* Hf2CSn MAX phase, yttrium substituting for hafnium, 6.25% Y doping: DFT-PBEsol density of states N(E) averaged over approximately E_F ± 0.4 eV 0.321 states/eV per atom
* Ti6CN5 (C2/m): DFT (LDA) density of states N(E) averaged over approximately E_F ± 0.4 eV 0.382 states/eV per atom
* GaAl7 (R-3m): revPBE+D3(BJ) density of states N(E) averaged over approximately E_F ± 0.4 eV 0.376 states/eV per atom
* InGaB6N4P4 (Cm): DFT-PBEsol density of states N(E) averaged over approximately E_F ± 0.4 eV 0.111 states/eV per atom
* Ga3PAsSb (P3m1), neutral Li interstitial, 24-atom cell: DFT-PBE density of states N(E) averaged over approximately E_F ± 0.4 eV 0.150 states/eV per atom
* orthorhombic CoMnB4 (Pmm2), aluminum substituting for cobalt, substituted fraction x = 1/4: DFT-PBE density of states N(E) averaged over approximately E_F ± 0.4 eV 0.357 states/eV per atom
* monoclinic ordered PtSSe0.5Te0.5 (Pm), bismuth substituting for tellurium, substituted fraction x = 1/8: r²SCAN+D3(BJ)-ATM (remark: doubtful: the average over energy may be far from the value at the Fermi level itself, and can even change the other way) density of states N(E) averaged over approximately E_F ± 0.4 eV 0.201 states/eV per atom
* trigonal GaAuTe2 (P3m1), neutral native gallium interstitial, 36-site supercell: DFT (LDA) density of states N(E) averaged over approximately E_F ± 0.4 eV 0.316 states/eV per atom
* trigonal Pb3Sn2Si3 (P3m1), phosphorus substituting for silicon (site 1 of 3), 16.7% P doping: DFT (LDA) density of states N(E) averaged over approximately E_F ± 0.4 eV 0.224 states/eV per atom
* tetragonal ordered Mo0.25W0.75 (I4/mmm), niobium substituting for molybdenum, doped with 25% niobium and biaxially strained by +1% in the (001) plane: PW91 density of states N(E) averaged over approximately E_F ± 0.4 eV 0.479 states/eV per atom
* NbSiC2 (P63mc), neutral C-on-Si antisite, 32-atom cell: DFT (LDA) density of states N(E) averaged over approximately E_F ± 0.4 eV 0.391 states/eV per atom
* trigonal Al2Ti4BC (P-3m1), oxygen substituting for carbon, substituted fraction x = 1/4: DFT-PBEsol density of states N(E) averaged over approximately E_F ± 0.4 eV 0.570 states/eV per atom
* HfNbO4 (P-4m2): DFT-PBE (remark: doubtful) density of states N(E) averaged over approximately E_F ± 0.4 eV 0.520 states/eV per atom
* HfZrWN3 (C2): LAK density of states N(E) averaged over approximately E_F ± 0.4 eV 0.274 states/eV per atom
* monoclinic TiZrHf5N7 (Cm): DFT-PBE density of states N(E) averaged over approximately E_F ± 0.4 eV 0.333 states/eV per atom
* orthorhombic TiSi (Cmmm), neutral antisite silicon on the titanium sublattice, 32-site supercell: DFT-PBEsol density of states N(E) averaged over approximately E_F ± 0.4 eV 0.602 states/eV per atom